Calculated properties

[r2SCAN with HSE06 band edges] ordered CdSn0.5Si0.5P2 [I-4], cadmium vacancy defect (VCd), growth environment most conducive to this defect, lattice site 2c (0, 0.5, 0.25): defect formation enthalpy with the Fermi energy at midgap = 1.75 eV
[r2SCAN with HSE06 band edges] MgCdO2 [R3m], interstitial O, in the growth that favours it most (remark: further charges may be stable): defect formation enthalpy with the Fermi energy at midgap = 2.04 eV